Calculated properties

We ran HSE06 on r²SCAN geometries on an H atom (of a hydroxyl; nearest O at 0.965 and 2.66 Å; its O has Zn at 2.11 Å (which has 3 O), In at 2.16 Å (5 O), Ga at 2.28 Å (5 O)) at interstitial H (charge -1; as a hydroxyl; nearest metals Zn at 2.6 Å, In at 2.7 Å, Ga at 2.7 Å, Zn at 2.8 Å and Ga at 2.9 Å) in amorphous InGaZnO4 of low density (4.75 g/cm³) (remark: such values missed their lab check, which had only other elements; a learned potential made the glass; metals trap two of the electrons, and in HSE06 such forms are almost never as stable as charge +1; includes a lasting rearrangement of the glass) and found that its quadrupole coupling C_Q of ²H is 0.305 MHz and its field-gradient asymmetry η is 0.04.